r²SCAN+D3(BJ) run on ZnPS3 (space group C2/m) finished: harmonic mean of the directional hole effective masses = 0.640 m_0
LDA run on Ge2Bi3SbTe8 (space group No. 6) finished: harmonic mean of the directional hole effective masses = 0.082 m_0
PBE run on Y2Ga2AlInN6 (space group No. 1) finished: harmonic mean of the directional hole effective masses = 1.543 m_0, Hill shear modulus = 55.16 GPa, VRH-averaged elastic modulus E = 146.5 GPa, highest Γ-point phonon frequency of the simulation cell = 665.5 cm^-1, mixing energy relative to YGaAlN3 and YGaInN3 in the Cc structure = 15.55 meV atom⁻¹
PBE run on Pb3GeSe4, sheet finished: harmonic mean of the directional hole effective masses = 0.246 m_0, alloy formation energy referenced to the corresponding GeSe and PbSe sheets = 15.80 meV atom⁻¹
PBEsol run on Al5InP3As3 (space group Cm) finished: harmonic mean of the directional hole effective masses = 0.281 m_0
r2SCAN run on ScGe2SbSe5 (space group No. 156), 2D form, layer number N = 1 finished: harmonic mean of the directional hole effective masses = 0.374 m_0
PBEsol run on Sn2SiGeO8 (space group No. 6) finished: harmonic mean of the directional hole effective masses = 1.486 m_0, mixing energy relative to SnSiO4 and SnGeO4 in the Pmn21 structure = 3.026 meV atom⁻¹
PBE run on Hf3S4Se2 (space group No. 8), 2D form, layer number N = 1 finished: harmonic mean of the directional hole effective masses = 0.201 m_0
PBE+D3(BJ) run on InGaS2 (space group No. 164), 2D form, layer number N = 1 finished: harmonic mean of the directional hole effective masses = 3.614 m_0
LDA run on Ge2TeSe (space group No. 26), 2D form, 2 layers thick (remark: doubtful: the cells may differ in a second way, such as a distortion that only some of them made, so their differences needn't come from the stated change) finished: harmonic mean of the directional hole effective masses = 0.197 m_0
PBEsol run on Ca6AsNSb2 (space group No. 225) finished: harmonic mean of the directional hole effective masses = 0.155 m_0, Hill shear modulus = 33.26 GPa, VRH-averaged elastic modulus E = 81.27 GPa, highest Γ-point phonon frequency of the simulation cell = 391.8 cm^-1, VRH Poisson's ratio = 0.222, speed of sound (longitudinal, polycrystalline) = 5.091 km s⁻¹
revPBE run on Ge4TeSe3, sheet finished: harmonic mean of the directional hole effective masses = 0.211 m_0
PBEsol run on Rb12IClBr10 (space group C2/m) (remark: doubtful) finished: harmonic mean of the directional hole effective masses = 1.197 m_0
PBEsol run on Sc2InAl3N6 (space group No. 157) finished: harmonic mean of the directional hole effective masses = 3.247 m_0, mixing energy relative to InAlN2 and ScAlN2 in the P3m1 structure = 3.096 meV atom⁻¹
PBEsol run on Ba2GaVO6 (space group No. 225) (remark: doubtful) finished: harmonic mean of the directional hole effective masses = 1.252 m_0
PBE+D3(BJ) run on 3R-MoS2, 2D form, 5 layers thick finished: harmonic mean of the directional hole effective masses = 0.687 m_0